Ge3N4 (space group P31c, No. 159), Al_Ge by r2SCAN, against HSE06's band edges => acceptor level above the VBM 0.92 eV, deepest defect level measured from the nearest band edge 0.92 eV
MgZnSn2As4 (space group I-4, No. 82), In_Sn by a hydrogen-like model (on r2SCAN+rVV10's band mass) (remark: a hydrogen-like estimate) => acceptor level above the VBM 0.02 eV, deepest defect level measured from the nearest band edge 0.02 eV